First-principles data

| Compound | Space group | Method | ΔH_f [eV/atom] |
|---|---|---|---|
| Fe2Ni9As | P4/mmm | optPBE-vdW | -0.09 |